Computed values

* Mg3NiPt2In3 (#189): r2SCAN R at λ = 450 nm 57 %, R at λ = 550 nm 68 %, R at λ = 633 nm 71 %, R at λ = 650 nm 71 %
* Zr2Ni4ZnAl (P-3m1): r2SCAN R at λ = 450 nm 47 %, R at λ = 550 nm 45 %, R at λ = 633 nm 46 %, R at λ = 650 nm 48 %
* HfCu7Al5 (#44): r2SCAN R at λ = 450 nm 56 %, R at λ = 550 nm 58 %, R at λ = 633 nm 60 %, R at λ = 650 nm 61 %
* AgNiTe4 (P2/m): r2SCAN+rVV10 R at λ = 450 nm 65 %, R at λ = 550 nm 70 %, R at λ = 633 nm 74 %, R at λ = 650 nm 74 %
* Ag8AuF6 (#147): r2SCAN R at λ = 450 nm 18 %, R at λ = 550 nm 21 %, R at λ = 633 nm 18 %, R at λ = 650 nm 18 %
* SrMgIn2Ga2 (#164): r2SCAN R at λ = 450 nm 72 %, R at λ = 550 nm 68 %, R at λ = 633 nm 70 %, R at λ = 650 nm 69 %
* ZrPd5Al4 (P4/mmm): r2SCAN R at λ = 450 nm 27 %, R at λ = 550 nm 56 %, R at λ = 633 nm 67 %, R at λ = 650 nm 68 %
* LaYAg2Sn2 (#156): r2SCAN R at λ = 450 nm 49 %, R at λ = 550 nm 53 %, R at λ = 633 nm 56 %, R at λ = 650 nm 57 %